- RbNaPtSe2 [Cmc21]: r2SCAN+rVV10 formation enthalpy -0.97 eV per atom
- LiBaBi [P63/mmc]: HSE06 calculated smallest direct gap 1.14 eV